First-principles data

| formula | case | method | remark | result |
|---|---|---|---|---|
| H_i at the SiO2/GaN interface for both polarities of GaN | 1.5 Å into the amorphous SiO2 from interface 1, the Ga face, (0001), of GaN against SiO2, bonded to 1 O at charge +1, bonded to 1 Ga at charge -1 | TASK | one site in one model; a metastable level in HSE06; the H stays a proton, with its electrons on the stack's own atoms; the same calculation in HSE06 missed its lab check | +1/0 CTL relative to the GaN VBM 2.37 eV; 0/-1 CTL relative to the GaN VBM 1.36 eV |
| gallium on the silicon site near the interface of Si3N4 on polar-face GaN | depth 2.6 Å in a-Si3N4 from interface 1 with the Ga face (0001) of GaN, site with 4 N neighbours | TASK | one site in one model; one charge is only metastable; the glass itself may hold the carrier; the defect moves or rebonds away from this site; the same calculation in HSE06 missed its lab check | 0/-1 CTL relative to the GaN VBM 0.36 eV |
| H interstitial near where Al2SiO5 meets the (0001) face of GaN | N-face (000-1) GaN/amorphous Al2SiO5 interface 2, 2.8 Å on the a-Al2SiO5 side, bonded to 1 O in charge state +1, to 1 Al in charge state -1 | r2SCAN | one site in one model; its depth differs with its charge; the same calculation in HSE06 missed its lab check | +1/-1 CTL relative to the GaN VBM 2.13 eV |
| Al2O3/GaN(0001) with N_O near the interface | 1.1 Å into amorphous Al2O3 from interface 1, Ga face (0001) of GaN against Al2O3, site bonded to 2 Al + 1 Ga | HSE06 | one site in one model; one charge is only metastable; the glass itself may hold the carrier; includes a wider rearrangement of the stack; not converged with the cell's size; this method missed its lab check | +5/+4 CTL relative to the GaN VBM -0.66 eV; EC − Et (+5/+4, GaN) 3.87 eV; (+5/+4) charge transition level above the a-Al2O3 VBM -0.12 eV; trap level (+5/+4) below EC of a-Al2O3 5.56 eV; +4/+3 CTL relative to the GaN VBM -0.12 eV; EC − Et (+4/+3, GaN) 3.33 eV |